Simulation summary

V₂Pd₃ in Cmcm / GGA-PBEsol / formation energy: -0.2 eV per atom